DFT (PBEsol) predicts that Co substituting for Ir in IrRh7 [Fm-3m] (1 in 4) (remark: doubtful) has a total spin magnetic moment of the cell of 1.866 μ_B.

rev-vdW-DF2 gives a free-standing 2D crystal of Hf$_2$Zr$_2$TiSe$_{10}$ [Cm, monoclinic] (2L) an ionization potential of 5.66 eV.

HSE12+SOC gives CsIn$_3$ [F222, orthorhombic] a calculated widest band gap in the vicinity of the Fermi level of 0.319 eV and a calculated HOMO-LUMO energy gap ΔE$_{HL}$ of 0.319 eV.

optB88-vdW predicts that Sc$_4$TiN$_5$ [I4/mmm, tetragonal] (remark: doubtful: it includes the strain energy of another functional's geometry) has a formation energy of -2.22 eV/atom.

DFT (r2SCAN) predicts that Cu$_2$HfS$_3$ [P2$_1$/m, monoclinic] has an E$_{onset}$ (α = 10 μm⁻¹) of 2.106 eV, a R at 589 nm of 33.76 %, a refractive index at 589 nm of 3.712, an extinction coefficient κ (λ = 589 nm) of 0.464, a refractive index at 193 nm of 2.160 and an extinction coefficient κ (λ = 193 nm) of 1.284.

B1WC gives a neutral P-on-Ga antisite (site 2 of 6) in Ga3PAs2 [P3m1] (36-atom cell) (remark: doubtful) a total spin magnetic moment of the cell of 0.000 μ_B and a maximum local spin moment of 0.000 μ_B.

DFT (r2SCAN) predicts that Ba$_2$Al$_7$Ge [P$\bar{4}$m2, tetragonal] has a cell parameter a of 4.628 angstrom and a c of 11.03 angstrom.

DFT (LDA) gives the (010) CaMn$_2$Bi$_2$ surface [P2$_1$/m, monoclinic] (4.0 Å slab) (remark: not the ground state; doubtful: it includes the strain energy of another functional's geometry) an E$_{surf}$ of 0.85 J/m^2.

hybrid DFT (HSE06) predicts that the point defect $\mathrm{V_{Ga}}^{×}$ (site 2 of 3) in La$_2$Ir$_3$AgGa$_4$ [P$\bar{4}$m2, tetragonal] (vs. pure elements, 30 atoms/cell) (remark: doubtful: it includes the strain energy of another functional's geometry) has a formation energy of 2.22 eV.

PET-OMat-S (machine-learned potential) gives FeCo$_4$Pt$_5$ [Pmmm, orthorhombic] a G$_{VRH}$ of 95.52 GPa, a Hill-averaged Young's modulus of 237.7 GPa, a ν$_H$ of 0.244, a longitudinal sound speed in the polycrystalline material of 4.266 km s⁻¹, a transverse sound velocity v$_t$ of the polycrystalline aggregate of 2.482 km s⁻¹ and a Debye temperature from elastic constants of 343.7 K.

DFT (LDA) gives the point defect $\mathrm{Zn_{Ir}}$ in tetragonal VIr (site fraction 1/16) a D(E) averaged from about 0.4 eV below to about 0.4 eV above E$_F$ of 0.988 states/eV per atom.

DFT (r2SCAN) predicts that a neutral As vacancy (next to 2 Ga and 2 In) in In7GaP6As2 [Pm] (32-atom cell, from the pure elements) has a formation energy of 2.93 eV.

HSE12s+SOC predicts that a free-standing 2D crystal of Y$_2$CI$_2$ [P$\bar{3}$m1, trigonal] (2L) has an ionization potential of 5.37 eV.

DFT (r2SCAN) gives the point defect $\mathrm{Co_{Ni}}$ (site 3 of 3) in Mn$_2$Ni$_5$Ge [Pbam, orthorhombic] (site fraction 1/20) a D(E) averaged from about 0.4 eV below to about 0.4 eV above E$_F$ of 0.425 states/eV per atom, a spin polarization near the Fermi level of -12.01 %, a total spin magnetic moment of the cell of 41.84 μ_B and a maximum local spin moment of 3.718 μ_B.

DFT (r2SCAN) predicts that the point defect $\mathrm{Ge_{Si}}$ (next to 2 Ni) in HfPt$_2$NiSi$_4$ [Pm, monoclinic] (site fraction 1/16) has a cell parameter a of 5.434 angstrom, a b of 3.717 angstrom, a c of 5.945 angstrom, an average distance from the dopant site to its 2 nearest neighbors of 2.285 angstrom and a per-atom volume change ΔV/V$_0$ of 0.455 %.

DFT (r2SCAN) gives the point defect $\mathrm{Fe_{Si}}$ (site 2 of 2) in 4H-SiC [P6$_3$mc, hexagonal] (site fraction 1/16) an energy of substitution of 3.81 eV.

DFT (PBEsol) gives Ca2Pd2Cu [Immm] a D(E) averaged from about 0.4 eV below to about 0.4 eV above E$_F$ of 0.367 states/eV per atom.

rVV10 gives a free-standing 2D crystal of HfSn$_2$Se$_6$ [R$\bar{3}$, rhombohedral] (1-layer-thick film) an ionization potential of 6.20 eV.

DFT (r2SCAN) gives CaMgTeSO$_8$ [P3m1, trigonal] (remark: doubtful) a harmonic average of the effective mass of holes over crystal directions of 4.257 m₀.

DFT (r2SCAN) gives the point defect $\mathrm{V_{Pt}}^{×}$ (4-fold site) in La$_2$Pt$_3$AgGe$_4$ [P$\bar{4}$m2, tetragonal] (supercell of 30 atoms) an average displacement of first-nearest-neighbor atoms away from the defect site of 0.137 angstrom and a maximum host-atom displacement of 0.154 angstrom.

SCAN predicts that the point defect $\mathrm{Al_{i}}^{×}$ in BaPtAl$_6$ [P4/mmm, tetragonal] (vs. pure elements, 32 atoms/cell) (remark: doubtful: it includes the strain energy of another functional's geometry) has a formation energy of 0.75 eV.

HSE06+D3(BJ) gives the point defect $\mathrm{Br_{Te}}$ in TaMo$_3$Se$_7$Te [P3m1, trigonal] (site fraction 1/4) (remark: doubtful: the cells may differ in a second way, such as a distortion that only some of them made, so their differences needn't come from the stated change) an energy of substitution of -0.09 eV.

optPBE-vdW predicts that NaFeP [P4/nmm, tetragonal] has a D(E) averaged from about 0.2 eV below to about 0.2 eV above E$_F$ of 0.382 states/eV per atom.

DFT (r2SCAN) gives Pt$_7$Ge [Fm$\bar{3}$m, cubic] a D(E) averaged from about 0.4 eV below to about 0.4 eV above E$_F$ of 0.918 states/eV per atom.